First-principles data

Q: What does PBEsol give for TiVB₂ (C2/m) (4:4 superlattice)?
A: The calculated band-gap energy is 0.0 eV.

Q: What does vdW-DF-cx give for Cd₅Y (Cmmm)?
A: The calculated band-gap energy is 0.0 eV.